## Cl7CsDy2 (space group Pnma)
r2SCAN+rVV10 results
B0: 22 GPa

## AlGeO5Y (space group Pbam)
DFT-r2SCAN results
B0: 198 GPa

## InSiTe (space group R-3m)
r2SCAN+rVV10 results
B0: 31 GPa

## Ga2Y2Zn15 (space group R-3m)
DFT-r2SCAN results
B0: 93 GPa